Sc7As2Te2 [Imm2], (010) surface | r2SCAN (remark: on the Sc side of (010), next to Sc, at a higher saddle than the lowest, with the bond at 1.22 Å) | transition-state energy for splitting H2O in r2SCAN: -0.951 eV
Ta4FeSi [P4/mcc], (110) surface | r2SCAN (remark: on the second side of (110), next to Ta, at a higher saddle than the lowest, with the bond at 1.16 Å) | transition-state energy for splitting H2O in r2SCAN: -0.854 eV